Computed values

Crystal; Space group; Case; Functional; Remark; Result; measured
MoIrAl(001) surface; No. 74; 11.2 Å thick film; r²SCAN+SOC; -; density of electronic states g(E) within roughly 0.2 eV on either side of the Fermi level 0.514 states/eV per atom; -
LaCuIrGe2; I-4m2; (100) surface, 4.2 Å film; BEEF-vdW; -; density of electronic states g(E) within roughly 0.2 eV on either side of the Fermi level 0.671 states/eV per atom; -
Cd₃SeTe₂(010) surface; No. 9; 20.2 Å thick film; HSE06; -; calculated Eg 1.74 eV; -
Sc₂MoSi₂(100) surface; No. 127; 13.3 Å thick film; MS1; -; vacuum work function 3.65 eV; -
manganese disulfide (MnS₂); No. 166; -; rev-vdW-DF2; -; "a 3.301 Å; c-axis length 33.01 Å; mass per unit volume 3.807 g cm⁻³; average distance from each atom to its closest neighbor 2.320 Å; average layer spacing d_avg 5.502 Å"; MnS2 (hauerite, Pa-3): density 3.5 g/cm³ (specific gravity of natural mineral)
Ti₂W; No. 139; neutral B interstitial (Bᵢ), calculated in a cell of 27 atoms; r2SCAN; -; greatest distance moved by any host atom 0.463 Å; -
In₅N₂P₃(010) surface; No. 8; 7.8 Å thick film; r²SCAN+D4; -; ionisation energy 5.42 eV; -
Mg₆Pt₂Ag; No. 164; -; WC; doubtful: it includes the strain energy of another functional's geometry; formation enthalpy -0.48 eV per atom; -
Ag₆NbSbSe₆Te₂; No. 160; -; r2SCAN; -; electron effective mass 0.74 m_e; -
Y₂CoAl₄Ge₂; -; slab cut parallel to the (001) plane, thickness ≈ 10 Å, indices referred to the ordered cell; r2SCAN; doubtful; density of electronic states g(E) within roughly 0.2 eV on either side of the Fermi level 0.583 states/eV per atom; -
RuAsP; No. 10; neutral Ru antisite on the As site (RuAs), vs. pure elements, 24 atoms/cell; PBEsol; -; defect formation energy 3.85 eV; -
BaHfP₂(112̄0) surface; No. 166; 3.9 Å thick film; HSE06; doubtful: it includes the strain energy of another functional's geometry; γ_surf 0.57 J/m^2; -
InGa₇P₆As₂; No. 8; neutral P antisite on the As site (PAs) (site 2 of 2), calculated in a cell of 32 atoms; HSE06; -; "calculated width of the largest electronic gap close to EF 2.009 eV; calculated energy gap between occupied and unoccupied states 2.009 eV"; -
ZrTiSnS₆; No. 156; neutral Sn self-interstitial (Snᵢ), calculated in a cell of 36 atoms; r²SCAN+D3(BJ); -; greatest distance moved by any host atom 0.471 Å; -
Ti₆Si₂CF₆; No. 162; -; r²SCAN+D3(BJ); -; formation enthalpy -2.00 eV per atom; -
SnZnSe2; P63mc; sheet, 3 layers; LDA; doubtful; EA 6.24 eV; -